| compound | symmetry | theory | remark | top optical phonon [cm-1] | observed |
|---|---|---|---|---|---|
| orthorhombic BiVO₄ (bismuth vanadium tetraoxide) | Cmmm, no. 65 | DFT (PBE) | without LO-TO splitting | 666 | BiVO4 (C2/c): highest zone-centre phonon = 820 cm⁻¹ (powder, symmetric V-O stretching, Raman-active modes only, Raman spectroscopy) |